When rhombohedral Mg2Pd3Sn2 (R3m) is calculated with optPBE-vdW, the electronic density of states near the Fermi level (within about 0.2 eV) is 0.384 states/eV per atom.
When ScCrO3 (Pnma) is calculated with r2SCAN+rVV10 (remark: not the ground state; doubtful: it includes the strain energy of another functional's geometry), the formation energy is -3.2 eV atom⁻¹.
When Ga on the Ni site in tetragonal AuMnNiPd (I-4m2) (sublattice concentration 1/8) is calculated with r2SCAN (remark: doubtful), the electronic density of states near the Fermi level (within about 0.4 eV) is 0.569 states/eV per atom, the spin polarisation in the vicinity of the Fermi level is -6.23 % and the maximum local spin moment is 4.173 μ_B.
We ran r2SCAN on an orthorhombic barium zinc oxysulfide(1 0 0) slab (Pca21) (12.5 Å thick layer) and found that its specific surface energy is 0.4 J/m^2.
We ran PBEsol on FeCoPd4Ni5 (Cm) and found that its net magnetization is 0.8 μB per atom.
We ran HSE12 on rhombohedral cobalt monoselenide (R3m) and found that its electronic density of states near the Fermi level (within about 0.4 eV) is 0.378 states/eV per atom.
We ran HSE06 on Au on the Ag site in triclinic AgCs2NbS4 (P-1) (sublattice concentration 1/4) and found that its computed largest spacing between adjacent energy levels near the Fermi level is 3.065 eV and its computed E_gap (HOMO-LUMO) is 3.065 eV.
When Mn on the Cr site (site 1 of 2) in trigonal C2CrMo (P-3m1) (sublattice concentration 1/8) is calculated with r2SCAN, the electronic density of states near the Fermi level (within about 0.4 eV) is 0.466 states/eV per atom.
We ran AM05 on Se on the P site (8-fold site) in tetragonal CsP3Zn4 (P4/mmm) (sublattice concentration 1/12) (remark: doubtful) and found that its energy of substitution is 0.4 eV.
When BeCd4Se5 (I-4) is calculated with r2SCAN, the unit cell dimension a is 9.342 Å and the cell parameter along the c axis is 17.86 Å.
When an orthorhombic AlCY(1 1 0) slab (Cmcm) (13.0 Å thick layer) is calculated with r2SCAN, the ⟨dNN⟩ is 2.143 Å, the slab thickness between the outermost nuclei is 12.07 Å and the minimum interatomic distance is 1.964 Å.
When triclinic Mg4SSe4Zn (P1) is calculated with PBEsol, the average nearest-neighbor distance around Mg (CN = 4) is 2.545 Å.
We ran HSE06 on W on the Zr site (site 1 of 2) in rhombohedral B2Co3Zr (R-3m) (sublattice concentration 1/6) and found that its electronic density of states near the Fermi level (within about 0.4 eV) is 0.284 states/eV per atom.
When a neutral Ca-site vacancy (16-fold site) in rhombohedral Ca3PtZn8 (R-3m) (48-atom host supercell, chemical potentials taken from the elemental phases) is calculated with r2SCAN+SOC (remark: doubtful), the formation energy is 1.8 eV.
When a tetragonal AuFePt2(1 1 0) slab (P4/mmm) (3.9 Å thick layer) is calculated with PBEsol, the electronic density of states near the Fermi level (within about 0.2 eV) is 0.889 states/eV per atom, the spin polarisation in the vicinity of the Fermi level is -43.94 % and the maximum local spin moment is 3.176 μ_B.
We ran HSE06 on an orthorhombic vanadium(IV) oxide(1 1 0) slab (Cmcm) (14.0 Å thick layer) and found that its computed band gap Eg is 1.5 eV. Experiment gives bulk VO2 (monoclinic) a band gap of 0.6 eV (semiconducting phase, approximate value).